Calculated properties

Calculations on the orthorhombic GaIrEr (101) surface [#62] with r2SCAN meta-GGA (remark: perhaps lowered by a distortion) yield a specific surface energy of 1.46 J m-2.